Calculated properties

When a cubic Ti2RuRh(110) slab (Fm-3m, No. 225) (6.5-Å-thick slab) is calculated with vdW-DF3-opt1 (remark: doubtful), the near-Fermi-level density of states (DOS, window half-width ≈ 0.2 eV) is 0.744 states/eV per atom.
We ran HSE06 on a (100)-oriented film of Zr2PdH2 (approximately 8 Å thick, with F on the outermost H sites) and found that its near-Fermi-level density of states (DOS, window half-width ≈ 0.2 eV) is 0.484 states/eV per atom.
When a (11-20) film of WTi2VC4 (about 8 Å thick, with Ta for the outermost Ti) is calculated with PBEsol, the near-Fermi-level density of states (DOS, window half-width ≈ 0.2 eV) is 0.498 states/eV per atom.
We ran HSE06 on a (110)-oriented film of Ta5Nb4Pt (~9 Å thick ({110} of the parent cubic lattice), outermost Nb replaced by Zr) and found that its near-Fermi-level density of states (DOS, window half-width ≈ 0.2 eV) is 0.917 states/eV per atom.
We ran MVS on a trigonal MgAu2ZnAl(11-20) slab (P3m1, No. 156) (8.9-Å-thick slab) (remark: doubtful) and found that its near-Fermi-level density of states (DOS, window half-width ≈ 0.2 eV) is 0.295 states/eV per atom.
When a marcasite-type RuN2(100) slab (10.2-Å-thick slab) is calculated with PBEsol, the near-Fermi-level density of states (DOS, window half-width ≈ 0.2 eV) is 0.505 states/eV per atom.
We ran PBEsol on a tetragonal NbFeNi2(100) slab (I4/mmm, No. 139) (9.0-Å-thick slab) and found that its near-Fermi-level density of states (DOS, window half-width ≈ 0.2 eV) is 0.989 states/eV per atom, its spin polarization P close to the Fermi level is -27.62 % and its largest local spin magnetic moment μ_spin is 2.781 Bohr magnetons.
We ran HSE06 on a (10-10) film of Be2Re (about 11 Å thick) and found that its near-Fermi-level density of states (DOS, window half-width ≈ 0.2 eV) is 0.314 states/eV per atom.
When rhombohedral Sb3Se4 (R-3m, No. 166) is calculated with r2SCAN+rVV10, the near-Fermi-level density of states (DOS, window half-width ≈ 0.2 eV) is 0.406 states/eV per atom.
We ran LDA on the (100) surface of InAlAsSb (Pmmn) (12.5 Å film) (remark: doubtful) and found that its near-Fermi-level density of states (DOS, window half-width ≈ 0.2 eV) is 0.346 states/eV per atom.
We ran MS1 on a cubic LaYNiCu(110) slab (F-43m, No. 216) (9.8-Å-thick slab) and found that its near-Fermi-level density of states (DOS, window half-width ≈ 0.2 eV) is 0.819 states/eV per atom.
We ran r2SCAN on a tetragonal ScZr2Zn5(100) slab (I4/mmm, No. 139) (4.4-Å-thick slab) and found that its near-Fermi-level density of states (DOS, window half-width ≈ 0.2 eV) is 0.904 states/eV per atom.
We ran HSE06 on orthorhombic Zr2Ni2In (Cmmm, No. 65) and found that its near-Fermi-level density of states (DOS, window half-width ≈ 0.2 eV) is 0.495 states/eV per atom.
We ran r2SCAN on the (010) surface of RuRh2Co2Al5 (Cm) (8.2 Å film) and found that its near-Fermi-level density of states (DOS, window half-width ≈ 0.2 eV) is 0.539 states/eV per atom.
When a tetragonal MgIr8(110) slab (I4/mmm, No. 139) (11.5-Å-thick slab) is calculated with HSE06, the near-Fermi-level density of states (DOS, window half-width ≈ 0.2 eV) is 0.773 states/eV per atom.
When the (11-20) surface of HfTaCN (R-3m) (4.8 Å film) is calculated with PBEsol (remark: doubtful), the near-Fermi-level density of states (DOS, window half-width ≈ 0.2 eV) is 0.541 states/eV per atom.
When a tetragonal Co2Fe(101) slab (I4/mcm, No. 140) (8.6-Å-thick slab) is calculated with r2SCAN+rVV10, the near-Fermi-level density of states (DOS, window half-width ≈ 0.2 eV) is 0.766 states/eV per atom, the spin polarization P close to the Fermi level is -65.62 % and the largest local spin magnetic moment μ_spin is 3.048 Bohr magnetons.
We ran r2SCAN on a rhombohedral TiCoSi4(11-20) slab (R-3m, No. 166) (9.0-Å-thick slab) and found that its near-Fermi-level density of states (DOS, window half-width ≈ 0.2 eV) is 0.485 states/eV per atom.
When an orthorhombic LaFeAl4(001) slab (Pmma, No. 51) (6.9-Å-thick slab) is calculated with HSE06, the near-Fermi-level density of states (DOS, window half-width ≈ 0.2 eV) is 0.409 states/eV per atom, the spin polarization P close to the Fermi level is -41.03 % and the largest local spin magnetic moment μ_spin is 2.430 Bohr magnetons.
We ran HSE06 on tetragonal Ba8Mg (I4/mmm, No. 139) and found that its near-Fermi-level density of states (DOS, window half-width ≈ 0.2 eV) is 0.873 states/eV per atom.
We ran PBEsol on a hexagonal Y3NiIn3Sn2(10-10) slab (P-62m, No. 189) (6.5-Å-thick slab) and found that its near-Fermi-level density of states (DOS, window half-width ≈ 0.2 eV) is 0.555 states/eV per atom.
We ran r2SCAN on an orthorhombic Ta3NbP4(100) slab (Imm2, No. 44) (6.6-Å-thick slab) and found that its near-Fermi-level density of states (DOS, window half-width ≈ 0.2 eV) is 0.276 states/eV per atom.
We ran HSE06 on a tetragonal Ti5In4Al(101) slab (P4/mmm, No. 123) (5.8-Å-thick slab) and found that its near-Fermi-level density of states (DOS, window half-width ≈ 0.2 eV) is 0.589 states/eV per atom.
We ran PBEsol on a monoclinic Mg8Rh2Au(001) slab (C2/m, No. 12) (12.4-Å-thick slab) (remark: doubtful) and found that its near-Fermi-level density of states (DOS, window half-width ≈ 0.2 eV) is 0.363 states/eV per atom.